First-principles data

crystal	case	theory	Si-H distance at the transition state (a bond that the reaction forms, shorter of two) [Å]	Si-H distance at the transition state (a bond that the reaction forms, longer of two) [Å]	scissile H–H bond length in the transition-state geometry [Å]	scissile Si–Si bond length in the transition-state geometry [Å]	lower bound on the imaginary frequency of the transition state [cm^-1]
H-terminated Si(110) (one H per surface Si atom)	etch step (*Si)(*SiH)2SiH + H2(g) → (*Si)(*SiH)SiH2 + *SiH2 (H2 breaking the Si-Si chain bond), 1.25 nm² surface cell	r²SCAN+rVV10	1.67	1.78	1.12	2.82	1330